{"formula": "Pb3S2Se", "sg": "#139", "case": "substitutional As impurity at the S site (As_S), substituted fraction x = 1/10", "xc": "GGA-PBE", "remark": "doubtful: it includes the strain energy of another functional's geometry", "energy of substitution [eV]": 1.65}
{"formula": "PbB2GeO6", "sg": "#148", "case": "substitutional Si impurity at the B site (Si_B), substituted fraction x = 1/8", "xc": "RPBE", "remark": "doubtful: it includes the strain energy of another functional's geometry", "energy of substitution [eV]": 1.34}
{"formula": "antiferroelectric orthorhombic lead hafnate", "case": "substitutional Sb impurity at the Pb site (Sb_Pb) (4-fold site), substituted fraction x = 1/8", "xc": "r²SCAN+rVV10", "remark": "doubtful: it includes the strain energy of another functional's geometry", "energy of substitution [eV]": 2.33}
{"formula": "MoSSe", "sg": "#187", "case": "substitutional Ta impurity at the Mo site (Ta_Mo) (next to 6 S), substituted fraction x = 1/8", "xc": "rev-vdW-DF2", "energy of substitution [eV]": -0.76}
{"formula": "GaAl3O6", "sg": "#146", "case": "substitutional Si impurity at the Ga site (Si_Ga), substituted fraction x = 1/4", "xc": "GGA-PBE", "energy of substitution [eV]": 1.45}
{"formula": "ZnMgSi2O6", "sg": "#146", "case": "substitutional In impurity at the Mg site (In_Mg), substituted fraction x = 1/4", "xc": "GGA-PBEsol", "energy of substitution [eV]": 5.74}
{"formula": "InBaBO3F2", "sg": "#190", "case": "substitutional Be impurity at the B site (Be_B), substituted fraction x = 1/6", "xc": "r²SCAN", "remark": "doubtful: it includes the strain energy of another functional's geometry", "energy of substitution [eV]": 3.48}
{"formula": "PdAg2O2", "sg": "#12", "case": "substitutional Li impurity at the Pd site (Li_Pd), substituted fraction x = 1/7", "xc": "GGA-PBE", "energy of substitution [eV]": -2.08}
{"formula": "Mg3Zn2O5", "sg": "R-3m", "case": "N substituting for O (site 3 of 3), 1 in 20", "xc": "SevenNet-l3i5 (machine-learned potential)", "energy of substitution [eV]": 4.31}
{"formula": "Zn7CdS8", "sg": "#156", "case": "substitutional Ag impurity at the Cd site (Ag_Cd), substituted fraction x = 1/4", "xc": "r²SCAN", "energy of substitution [eV]": 1.89}
{"formula": "Ge3Si", "sg": "#156", "case": "substitutional Al impurity at the Ge site (Al_Ge) (site 6 of 9), substituted fraction x = 1/27", "xc": "GGA-PBEsol", "energy of substitution [eV]": 0.46}
{"formula": "Na3As-type lithium phosphide", "case": "substitutional As impurity at the P site (As_P), +2% biaxial strain in the (0001) plane, 1/18 doping", "xc": "GGA-PBEsol", "energy of substitution [eV]": -0.06}
{"formula": "GaIn2As3", "sg": "#119", "case": "substitutional S impurity at the As site (S_As) (next to 2 Ga and 2 In), substituted fraction x = 1/15", "xc": "PET-OMAD-S+D3(BJ) (machine-learned potential)", "energy of substitution [eV]": -0.72}
{"formula": "A15 AuTi3", "case": "substitutional Ag impurity at the Au site (Ag_Au), substituted fraction x = 1/8", "xc": "LAK", "remark": "doubtful: it includes the strain energy of another functional's geometry", "energy of substitution [eV]": 1.82}
{"formula": "NaLiAg2Cl4", "sg": "Pmm2", "case": "Ca substituting for Li, 1 in 4", "xc": "GGA-PBE", "remark": "doubtful: it includes the strain energy of another functional's geometry", "energy of substitution [eV]": -0.46}
{"formula": "ZnCdLi2P2", "sg": "#160", "case": "substitutional Al impurity at the Zn site (Al_Zn), +2% biaxial strain in the (0001) plane (cubic {111}), 1 in 4 substituted", "xc": "r²SCAN+rVV10", "remark": "doubtful: it includes the strain energy of another functional's geometry", "energy of substitution [eV]": 0.85}
{"formula": "NbTaN", "sg": "#157", "case": "substitutional F impurity at the N site (F_N) (site 2 of 2), substituted fraction x = 1/9", "xc": "r²SCAN", "energy of substitution [eV]": 2.59}
{"formula": "rock-salt magnesium oxide", "case": "substitutional P impurity at the O site (P_O), substituted fraction x = 1/16", "xc": "GGA-PBEsol", "energy of substitution [eV]": 9.64}
{"formula": "NbTiC2", "sg": "#166", "case": "substitutional Mo impurity at the Ti site (Mo_Ti), substituted fraction x = 1/7", "xc": "WC", "remark": "doubtful: it includes the strain energy of another functional's geometry", "energy of substitution [eV]": 1.91}
{"formula": "Ti2Zn3Ge3", "sg": "#12", "case": "substitutional Ga impurity at the Zn site (Ga_Zn) (next to 6 Ge, 4 Ti and 2 Zn), substituted fraction x = 1/9", "xc": "GGA-PBEsol", "energy of substitution [eV]": -0.33}
{"formula": "GeSb2S2Te2", "sg": "R3m", "case": "Pb substituting for Sb (next to 3 S and 3 Te), 1 in 8", "xc": "LDA", "energy of substitution [eV]": -0.48}
{"formula": "WC-type niobium nitride", "case": "substitutional Hf impurity at the Nb site (Hf_Nb), substituted fraction x = 1/18", "xc": "GGA-PBE", "energy of substitution [eV]": -0.33}
{"formula": "Zn7S4Se2Te", "sg": "R3m", "case": "In substituting for Zn (site 5 of 7), 1 in 21", "xc": "r²SCAN+D4", "energy of substitution [eV]": 1.91}
{"formula": "B20 cobalt monogermanide", "case": "substitutional Fe impurity at the Co site (Fe_Co), substituted fraction x = 1/16", "xc": "SevenNet-0 (machine-learned potential)", "energy of substitution [eV]": 0.23}